Calculated properties

At the DFT (r2SCAN) level, Cs2RbHg2F7 (I4/mmm) shows a V_zz at the Cs nucleus of -3.83 ×10²¹ V/m², a cesium electric field gradient (EFG) asymmetry parameter of 0.00, a magnitude of C_Q(Cs) of 0.318 MHz, a max. NQR freq. (Cs) of 0.068 MHz, a V_zz at the Rb nucleus of 0.77 ×10²¹ V/m² and a rubidium electric field gradient (EFG) asymmetry parameter of 0.00. At the hybrid DFT (HSE06) level, SnZn3Cs2As4 (C222) shows a calculated bandgap energy of 0.44 eV. At the DFT (r2SCAN) level, Ta12O29 (C2/m) shows a modulus of elasticity in shear of 70.4 GPa, a modulus of elasticity in tension of 189 GPa, a Poisson ratio of 0.34, a mass density of 7.65 g cm⁻³, a bulk modulus (K) of 196 GPa and a universal anisotropy of 1.3. At the DFT (r2SCAN) level, Au4AgMg (C2/m) shows a modulus of elasticity in shear of 26.9 GPa, a modulus of elasticity in tension of 75.3 GPa, a Poisson ratio of 0.40, a mass density of 14.6 g cm⁻³, a bulk modulus (K) of 125 GPa and a universal anisotropy of 1.1.